DFT results

gallium mononitride (GaN), Ir_Ga, charge -1, spin 3/2, about C3v symmetry, nucleus: Ga with 4 N at 1.93 to 1.95 Å, 6.38 Å from the atom with the most spin, mean of 6 alike | HSE06 (remark: the isotropic part lacks core polarization) | smallest-magnitude principal value of the ⁶⁹Ga hyperfine tensor: 2.18 MHz | middle principal value of A(⁶⁹Ga) by magnitude: 2.23 MHz | principal value of A(⁶⁹Ga) with the greatest magnitude: 2.66 MHz